First-principles data

| Formula | Symmetry | System | Functional | Remark | Result |
|---|---|---|---|---|---|
| HfNi<sub>6</sub>Sn | P4/mmm, tetragonal | bismuth replacing tin (BiSn), 1 out of 4 | rev-vdW-DF2 | doubtful: the average over energy may be far from the value at the Fermi level itself, and can even change the other way | mean density of states in a window of roughly ±0.4 eV centred on E<sub>F</sub> 0.485 states/eV per atom |
| alpha′-Ag<sub>3</sub>In | Pm-3m, cubic | magnesium replacing indium (MgIn), 1 out of 8 | BEEF-vdW | - | mean density of states in a window of roughly ±0.4 eV centred on E<sub>F</sub> 0.331 states/eV per atom |
| Nb3 Re1 Se8 | #8 | - | LDA | - | mean density of states in a window of roughly ±0.4 eV centred on E<sub>F</sub> 0.447 states/eV per atom |
| Sr<sub>4</sub>Ni<sub>4</sub>Sb<sub>3</sub>AsN<sub>2</sub> | P1, triclinic | - | r2SCAN | - | mean density of states in a window of roughly ±0.4 eV centred on E<sub>F</sub> 0.557 states/eV per atom; Sr<sub>2</sub>Ni<sub>2</sub>As<sub>2</sub>N–Sr<sub>2</sub>Ni<sub>2</sub>Sb<sub>2</sub>N mixing energy (C2/m endmembers as reference) 10.83 meV per atom |
| Mo<sub>2</sub>GaC MAX phase | - | - | r2SCAN | - | mean density of states in a window of roughly ±0.4 eV centred on E<sub>F</sub> 0.547 states/eV per atom |
| Ta<sub>6</sub>TiC<sub>7</sub> | R-3m, rhombohedral | nitrogen replacing carbon (NC) (site 1 of 4), 14.3% N substitution | r2SCAN | - | mean density of states in a window of roughly ±0.4 eV centred on E<sub>F</sub> 0.317 states/eV per atom |
| Hf3Ti7Ga3Sb3 | P-62m | As substituting for Sb, 1 in 6 | HSE06 | - | mean density of states in a window of roughly ±0.4 eV centred on E<sub>F</sub> 0.444 states/eV per atom |
| Zr<sub>4</sub>CO | P2/m, monoclinic | neutral interstitial carbon (C<sub>i</sub>), supercell of 24 atoms | r²SCAN-L | - | mean density of states in a window of roughly ±0.4 eV centred on E<sub>F</sub> 0.595 states/eV per atom |
| W2RuPt | I4/mmm | - | PBEsol | - | mean density of states in a window of roughly ±0.4 eV centred on E<sub>F</sub> 0.502 states/eV per atom |
| Zr2NbPt9 | P4/mmm | neutral Nb-on-Zr antisite, 24-atom cell | SCAN | - | mean density of states in a window of roughly ±0.4 eV centred on E<sub>F</sub> 0.728 states/eV per atom |
| TiCoGe | P31m, trigonal | silicon replacing germanium (SiGe) (next to 6 Co and 3 Ti), 1 out of 9 | HSE06 | - | mean density of states in a window of roughly ±0.4 eV centred on E<sub>F</sub> 0.315 states/eV per atom; degree of spin polarisation around E<sub>F</sub> -23.64 %; M<sub>tot</sub> per cell 10.59 Bohr magnetons; largest single-site spin moment (m<sub>max</sub>) 1.698 Bohr magnetons |
| NbSnPtS<sub>6</sub> | P3m1, trigonal | neutral sulfur monovacancy (VS) (site 2 of 6), supercell of 36 atoms | r²SCAN+rVV10 | - | mean density of states in a window of roughly ±0.4 eV centred on E<sub>F</sub> 0.226 states/eV per atom |
| ZrCoSiGe | R3m, rhombohedral | arsenic replacing silicon (AsSi), 25% As substitution | HSE06 | - | mean density of states in a window of roughly ±0.4 eV centred on E<sub>F</sub> 0.349 states/eV per atom |
| La<sub>3</sub>Ag<sub>3</sub>In | P-1, triclinic | - | OFR2 | - | mean density of states in a window of roughly ±0.4 eV centred on E<sub>F</sub> 1.075 states/eV per atom |
| YRu<sub>2</sub>CP | C2/c, monoclinic | strontium replacing yttrium (SrY), 1 out of 6 | PBEsol | - | mean density of states in a window of roughly ±0.4 eV centred on E<sub>F</sub> 0.387 states/eV per atom |
| Ni4AuGa3 | P4/mmm | neutral Au-on-Ni antisite, 32-atom cell | PBEsol | - | mean density of states in a window of roughly ±0.4 eV centred on E<sub>F</sub> 0.484 states/eV per atom |